| compound | symmetry | theory | result |
|---|---|---|---|
| Cu3PtO6 | R3 | r²SCAN | rms displacement along one axis at 298 K (Cu) 0.066 Å; rms displacement along one axis at 298 K (Pt) 0.056 Å; rms displacement along one axis at 298 K (O) 0.076 Å |
| BaGeAs2 | I-42d | r2SCAN+rVV10 | rms displacement along one axis at 298 K (Ba) 0.124 Å; rms displacement along one axis at 298 K (Ge) 0.102 Å; rms displacement along one axis at 298 K (As) 0.121 Å |
| InAl4Sb5 | Imm2 | r2SCAN+rVV10 | rms displacement along one axis at 298 K (In) 0.117 Å; rms displacement along one axis at 298 K (Al) 0.108 Å; rms displacement along one axis at 298 K (Sb) 0.103 Å |
| LiYMo3O8 | P3m1 | r2SCAN+U | rms displacement along one axis at 298 K (Li) 0.103 Å; rms displacement along one axis at 298 K (Y) 0.076 Å; rms displacement along one axis at 298 K (Mo) 0.070 Å; rms displacement along one axis at 298 K (O) 0.081 Å |